Calculated properties

Within DFT-PBEsol, Ir self-diffusion along the Σ9 (221)[1-10] symmetric tilt grain boundary in fcc Ir (remark: the same calculation in r2SCAN missed its lab check) is found to have a vacancy formation energy E_v^f (Ir) of 1.61 eV and a formation energy of the Ir self-interstitial atom (SIA) of 2.92 eV.